monoclinic Pd₂Cu₂Ag₂Au (space group C2/m) by r2SCAN meta-GGA -> free-carrier plasma energy without interband screening 6.00 eV, unscreened plasma energy (minimum over polarisation directions) 5.64 eV, localised surface plasmon Q factor (−ε1/ε2) for 633 nm light 0.60, solar-weighted absorptance of an optically thick sample 32 %, luminous transmittance T_lum for a 10 nm thin film 31 %, width of the hyperbolic frequency range 0.00 eV